formula, method, remark, calculated slab energy gap (Ec − Ev) [eV]
amorphous SiO2/largely crystalline HfO2 with a layer of Bi-Sn oxide containing 50% Bi and 50% Sn at a coverage of 3.6×10¹⁴ cations/cm², r2SCAN with HSE06's opening, a learned potential made the glass; this method failed its lab check, 4.204
amorphous SiO2/largely crystalline HfO2 with an oxide layer of 50% Ba and 50% Nd, r2SCAN with HSE06's opening, a learned potential made the glass; 4f levels left out, 4.844
amorphous SiO2/largely crystalline HfO2 with an oxide layer of 75% B and 25% Zr, r2SCAN with HSE06's opening, a learned potential made the glass, 5.063
amorphous SiO2/largely crystalline HfO2 with an oxide layer of 75% Ge and 25% Ba, r2SCAN with HSE06's opening, a learned potential made the glass, 4.670